DFT results

single Al adatom on monolayer MoS2, no reaction with the surface by rev-vdW-DF2 (remark: the same calculation in r2SCAN+rVV10 missed its lab check) -> energy released on adsorbing a free atom from vacuum (positive if exothermic) 1.52 eV
the gas-phase dissociative electron attachment e⁻ + Ta(NEt)Br3 → Ta(NEt)Br2⁻ + Br by B2GP-PLYP-D3(BJ)//ωB97X-D3(BJ) (remark: not checked against measurements; a ground state's spin is unsure) -> thermochemical threshold at 0 K 3.03 eV